1. TiNi2Ge2 (I4/mmm): r²SCAN+rVV10 DOS near EF (about ±0.4 eV) 0.737 states/eV per atom
2. monoclinic W5Nb (C2/m, no. 12): PBEsol DOS near EF (about ±0.4 eV) 0.415 states/eV per atom
3. Fe2RbSe2 (I4/mmm): PBEsol DOS near EF (about ±0.4 eV) 0.652 states/eV per atom, spin polarisation near the Fermi level 14.41 %, largest local magnetic moment (spin contribution) 2.718 Bohr magnetons
4. HfTiCo2Pd2In2 (P4mm), 1 + 1 superlattice: r²SCAN DOS near EF (about ±0.4 eV) 0.521 states/eV per atom, spin polarisation near the Fermi level 3.63 %, largest local magnetic moment (spin contribution) 1.260 Bohr magnetons
5. tetragonal SnIn2ZnSr (I4mm, no. 107): HSE06 DOS near EF (about ±0.4 eV) 0.236 states/eV per atom
6. monoclinic SnHfS4 (C2/m, no. 12): rev-vdW-DF2 DOS near EF (about ±0.4 eV) 0.154 states/eV per atom
7. AlB2-type HfB2: r²SCAN DOS near EF (about ±0.4 eV) 0.093 states/eV per atom, Voigt–Reuss–Hill shear modulus 253.1 GPa, polycrystalline Young's modulus (Hill) 571.5 GPa, elastic stiffness c11 621.3 GPa, elastic stiffness c12 64.01 GPa, elastic stiffness c13 122.7 GPa; vs measured: shear modulus = 223 GPa (ceramic), Young's modulus = 500 GPa (AlB2 type)
8. monoclinic SnGaAu2Ba2 (P21/c, no. 14), superlattice with a 2 + 2 repeat: r²SCAN DOS near EF (about ±0.4 eV) 0.587 states/eV per atom
9. monoclinic Fe7ZrHf (C2/m, no. 12), superlattice with a 2 + 2 repeat: r²SCAN DOS near EF (about ±0.4 eV) 0.593 states/eV per atom, spin polarisation near the Fermi level -21.97 %, largest local magnetic moment (spin contribution) 2.554 Bohr magnetons
10. orthorhombic Pt2NbHfSi2 (Pmn21, no. 31): r²SCAN DOS near EF (about ±0.4 eV) 0.433 states/eV per atom
11. half-Heusler PtTmSb: HSE06 (remark: doubtful: the run may have ended in a false, metastable or unconverged electronic or spin state) DOS near EF (about ±0.4 eV) 1.472 states/eV per atom, spin polarisation near the Fermi level -91.82 %, largest local magnetic moment (spin contribution) 1.820 Bohr magnetons
12. rhombohedral ZrLaP2 (R-3m, no. 166): SG4 DOS near EF (about ±0.4 eV) 0.373 states/eV per atom
13. tetragonal ordered Ta0.5Nb1.5CoNi (I4mm, no. 107), superlattice with a 1 + 1 repeat: PBEsol DOS near EF (about ±0.4 eV) 0.888 states/eV per atom
14. cubic MnTe (Fm-3m, no. 225): TM (remark: not the ground state) DOS near EF (about ±0.4 eV) 0.626 states/eV per atom, spin polarisation near the Fermi level -26.17 %, largest local magnetic moment (spin contribution) 4.156 Bohr magnetons; vs measured: MnTe (NiAs type, P63/mmc): ordered moment = 5 μB (for Mn)
15. MnNi5 (Amm2): r²SCAN DOS near EF (about ±0.4 eV) 0.939 states/eV per atom, spin polarisation near the Fermi level -65.34 %, largest local magnetic moment (spin contribution) 3.599 Bohr magnetons
16. orthorhombic Ti2HfN (Cmc21, no. 36): BEEF-vdW DOS near EF (about ±0.4 eV) 0.796 states/eV per atom
17. Hf2CoPd (Amm2): PBEsol DOS near EF (about ±0.4 eV) 0.718 states/eV per atom
18. CoIr2PdGe4 (Pm): r²SCAN DOS near EF (about ±0.4 eV) 0.362 states/eV per atom
19. orthorhombic Nb2TaSiGe (Cmmm, no. 65), superlattice with a 2 + 2 repeat: PBEsol DOS near EF (about ±0.4 eV) 0.546 states/eV per atom
20. Ta2Pd5Ir5 (P2/c), 2 + 2 superlattice: HSE06 DOS near EF (about ±0.4 eV) 0.504 states/eV per atom
21. Pd6SeS (Amm2), 1 + 1 superlattice: TASK DOS near EF (about ±0.4 eV) 0.477 states/eV per atom
22. rhombohedral Ga2Hf4BC (R3m, no. 160), superlattice with a 2 + 2 repeat: r²SCAN DOS near EF (about ±0.4 eV) 0.497 states/eV per atom
23. ZrV2C (Cmcm): r²SCAN DOS near EF (about ±0.4 eV) 0.740 states/eV per atom
24. hexagonal ordered AlAs0.5P0.5 (P-6m2, no. 187), superlattice with a 1 + 1 repeat: HSE06 DOS near EF (about ±0.4 eV) 0.168 states/eV per atom, highest Gamma-point phonon wavenumber of the calculated cell 416.0 1/cm
25. orthorhombic NiMnSi (Pnma, no. 62): r²SCAN DOS near EF (about ±0.4 eV) 0.344 states/eV per atom, spin polarisation near the Fermi level -29.10 %, largest local magnetic moment (spin contribution) 3.229 Bohr magnetons
26. monoclinic Al2MoCrV2Nb2 (Pm, no. 6), superlattice with a 1 + 1 repeat: v2-sregTM (remark: doubtful: the average over energy may be far from the value at the Fermi level itself, and can even change the other way) DOS near EF (about ±0.4 eV) 1.124 states/eV per atom
27. tetragonal Ti2Si (I4/mcm, no. 140): HSE06 DOS near EF (about ±0.4 eV) 0.365 states/eV per atom
28. monoclinic CoHf2Sb (P21/m, no. 11): HSE06 DOS near EF (about ±0.4 eV) 0.414 states/eV per atom
29. cubic CrMn (Pm-3m, no. 221), superlattice with a 1 + 1 repeat: BEEF-vdW DOS near EF (about ±0.4 eV) 1.585 states/eV per atom, spin polarisation near the Fermi level 17.89 %, largest local magnetic moment (spin contribution) 0.829 Bohr magnetons
30. rhombohedral Al3Ni2CoPt2 (R3m, no. 160): PBEsol DOS near EF (about ±0.4 eV) 0.880 states/eV per atom, spin polarisation near the Fermi level -42.70 %, largest local magnetic moment (spin contribution) 1.357 Bohr magnetons
31. orthorhombic ordered Hf0.5Ti0.5Nb2 (Amm2, no. 38), superlattice with a 1 + 1 repeat: r²SCAN DOS near EF (about ±0.4 eV) 1.375 states/eV per atom
32. BaHgGe (P63/mmc): MS2 DOS near EF (about ±0.4 eV) 0.305 states/eV per atom